First-principles data

gaseous ZnCl(NSi2H6), name: chloro(disilylamido)zinc by binary-encounter-Bethe (BEB) theory on Hartree-Fock orbitals with an ωB97M-V threshold (remark: not checked against measurements) -> σ_ion (total, electron impact, 10 eV) 0.0400 Å², σ_ion (total, electron impact, 12 eV) 0.311 Å², σ_ion (total, electron impact, 15 eV) 1.90 Å², σ_ion (total, electron impact, 20 eV) 5.54 Å², σ_ion (total, electron impact, 30 eV) 10.5 Å², σ_ion (total, electron impact, 50 eV) 14.4 Å²
ZrO2:In (6.25 cat%) in the monoclinic P21/c phase with compensating V_O on 1.56% of sites, clamped to the polar phase's (001) plane at +2% biaxial strain, in its own lowest orientation, one quasi-random Zr30In2O63 cell by DFT (LDA) (remark: not checked against measurements) -> average clamped static dielectric constant 19.0, strain-clamped static permittivity along the film normal, with both the long axis and the twofold axis in the plane of the film 21.4, ε_∞ (mean) 5.21, lowest principal static dielectric constant at constant strain 16.0, intermediate principal static dielectric constant (strain-clamped) 19.5, highest principal component of the static clamped-strain permittivity 21.5
gaseous SiF2Br⁺, singlet, cation of: bromodifluorosilyl radical by ωB97X-D3(BJ) -> vibrational wavenumber in the harmonic approximation (mode 1 out of 6, lowest first) 205 cm-1, vibrational wavenumber in the harmonic approximation (mode 2 out of 6, lowest first) 274 cm-1, vibrational wavenumber in the harmonic approximation (mode 3 out of 6, lowest first) 298 cm-1, vibrational wavenumber in the harmonic approximation (mode 4 out of 6, lowest first) 513 cm-1, vibrational wavenumber in the harmonic approximation (mode 5 out of 6, lowest first) 1015 cm-1, vibrational wavenumber in the harmonic approximation (mode 6 out of 6, lowest first) 1140 cm-1
isolated slab with 8 metal-atom layers built from bulk P21/c ZrO2 in the (-101) orientation, with 1 H2O taken up on each face per 35 Å² cell by r²SCAN on r²SCAN+rVV10 geometries (remark: the same calculation in r2SCAN+rVV10 missed its lab check) -> surface energy σ (mean of both faces, relative to the crystal and free H2O at 0 K) 0.68 J/m², reaction energy per H2O taken up by the bare film (negative if exothermic) -1.744 eV
wurtzite ZnO, H_i-N_O associate, charge 0, Cs symmetry, local vibrational mode: the 3rd highest of 3, a bend or wag of H across its bond to N by DFT-r2SCAN -> harmonic ¹⁴N → ¹⁵N isotope shift for the defect N atom -0.8 cm-1
Σ11 (7 7 10)/(1 1 14)[1-10] asymmetric tilt grain boundary in bcc Ta by RPBE (remark: the same calculation in r2SCAN missed its lab check; a lower structure may exist; may depend on the cell's size) -> σ_GB (grain boundary energy) 1.273 J/m²
amorphous In-Ga oxide (In:Ga = 3:1), O atom (bonded to 4 In and 1 Ga; 3.43 Å from the defect) at interstitial H (charge +1; as a hydroxyl; nearest metals In at 2.6 Å, In at 2.7 Å, In at 2.8 Å, Ga at 2.9 Å and In at 3.5 Å) by DFT-r2SCAN (remark: not checked against measurements; a learned potential made the glass; without the cell's charged background, about 0.2 eV higher per unit of positive charge; with the core hole its sign may differ) -> O 1s XPS binding energy shift (initial-state approximation) referenced to the mean of all O sites in the defect-free film 0.10 eV, initial-state O 1s core-level binding energy shift relative to the same atom in the defect-free structure 0.05 eV
amorphous SiO2 with 4.1 OH per nm², reaction [C7H18NO2Si]* + Ru(tmm)(CO)3 → [C7H18NO2Si]Ru(tmm)(CO)2* + CO (Ru(tmm)(CO)3 = tricarbonyl(trimethylenemethane)ruthenium) at a full inhibitor layer of (3-aminopropyl)triethoxysilane (bound by APTES + H* → SiC7H18NO2* + C2H6O; 1.4 per nm²), 1.45 nm² cell, gas at 10 Pa by transition-state theory on HSE06-D3(BJ)//r²SCAN+rVV10 (remark: not checked against measurements; an unconfirmed saddle; one patch of a glass that a learned potential made; other bonds change too; the slab has a lower form; with estimated vibrations) -> log10 of the site-normalised net rate (s⁻¹) at 150 °C, parallel reactions not considered -15.1, log10 of the site-normalised net rate (s⁻¹) at 250 °C, parallel reactions not considered -12.5, log10 of the site-normalised net rate (s⁻¹) at 350 °C, parallel reactions not considered -10.8
O vacancy in the vicinity of the a-In3GaZn2O8/a-HfO2 interface, 3.9 Å into the amorphous In3GaZn2O8 from interface 2, at a site bonded to 4 In by DFT-HSE06 (remark: one site in one model; a metastable level; this method missed its lab check; includes rebonding) -> vertical charge transition level above the VBM of amorphous In3GaZn2O8 (charge +1 → 0) 2.38 eV, Franck-Condon relaxation energy in charge state 0 after the vertical transition from +1 1.14 eV, vertical charge transition level above the VBM of amorphous In3GaZn2O8 (charge 0 → +1) 0.18 eV, Franck-Condon relaxation energy in charge state +1 after the vertical transition from 0 1.06 eV, ΔQ (+1/0) 10.1 amu^½ Å
thermal ALD of WSi2 on Si-terminated tetragonal WSi2(112) from WF6, then Si2H6, doses: 10 Pa for 2 s then 100 Pa for 10 s, with 5 s purges by a mean-field microkinetic model on rev-vdW-DF2 (worse than guessing on published processes) (remark: this model missed its lab check; some by-products' volatility is assumed; saturation is unsure, as dense layers rebuild the surface; self-limited growth, off the film's composition) -> net number of Si atoms deposited per unit area per cycle at 200 °C 0.00 atoms/nm², net number of W atoms deposited per unit area per cycle at 200 °C 0.23 atoms/nm²
layered hexagonal (held flat) AlN with In on 8.33% of the cation sites, clamped to the wurtzite phase's (0001) plane at -1% biaxial strain, one quasi-random Al44In4N48 cell by r²SCAN+rVV10 -> mean net Bader charge of Al 2.52 e, mean net Bader charge of In 1.64 e, mean net Bader charge of N -2.45 e
amorphous Si3N4 with 4.3 NH2 and 4.3 NH per nm², reaction N-H* + SiMe2(nBu)(NMe2) → N-SiMe2(nBu)* + HNMe2 (SiMe2(nBu)(NMe2) = butyl(dimethylamino)dimethylsilane), 2.33 nm² cell by ωB97M-V//r²SCAN+rVV10 (remark: r2SCAN+rVV10 missed its lab check on barriers; its edge-sharing tetrahedra may be unusually reactive; one patch of a glass that a learned potential made; the slab has a lower form) -> energy barrier with respect to the adsorbed state 1.42 eV, E_TS − E(separated reactants) 0.45 eV
COH/Mo(321) by r²SCAN+rVV10//rev-vdW-DF2 (remark: the same calculation in rev-vdW-DF2 missed its lab check) -> E_f [CH4(g)/H2O(g)/H2(g) reference] 1.02 eV
Cl/Cu(110) with 5.6 Cl atoms nm⁻² adsorbed on the originally clean surface, 0.72 nm² cell by r²SCAN+rVV10 (remark: from a provisional projection) -> mean Cl-Cu ICOHP for added chlorine bonded to 2 Cu -1.94 eV, ⟨ICOBI⟩(Cl–Cu), added Cl, CN_Cu = 2 0.26
Al (Fm-3m, No. 225), close-packed B-type step (triangular microfacet) on the (111) surface, unreconstructed, one layer high by DFT-PBEsol (remark: the same calculation in r2SCAN+rVV10 missed its lab check; not converged with the slab's thickness or the k-mesh; not resolved from 1) -> ratio of step energies (this one's per length to that of the A step (close-packed, with a square microfacet)) 1.04
thermal ALD of TiAl on Al-terminated γ-TiAl(110) from Ti(N(CH3)2)2Cl2, then AlH(CH3)2, doses: 10 Pa for 2 s then 100 Pa for 10 s, with 5 s purges by a mean-field microkinetic model on RPBE//rev-vdW-DF2 (worse than guessing on published processes) (remark: this model missed its lab check; growth from the precursor alone may be false; the model has no sink for the precursor's carbon, so any that stays limits growth; some by-products' volatility is assumed; saturation is unsure, as dense layers rebuild the surface; no growth of TiAl, with solid TiC favoured; that may be false, as this functional puts deposition too far uphill; not yet steady) -> net number of Al atoms deposited per unit area per cycle at 200 °C 0.00 atoms/nm², net number of Ti atoms deposited per unit area per cycle at 200 °C 0.00 atoms/nm²